With DFT (r2SCAN), we obtain for CuLa2SbS6 in P21/c, monoclinic an electronic density of states at the Fermi level N(EF) of 0.047 per eV per atom.